r2SCAN+rVV10 predicts that InBi (Fm-3m) has an electrons per atom (filled shells, In 5s) of 1.3, a band centre from the Fermi level (filled shells, In 5s) of -5.00 eV, an electrons per atom (filled shells, In 5p) of 1.7, an electrons per atom (filled shells, Bi 6s) of 1.7, a band centre from the Fermi level (filled shells, Bi 6s) of -10.74 eV and an electrons per atom (filled shells, Bi 6p) of 3.2.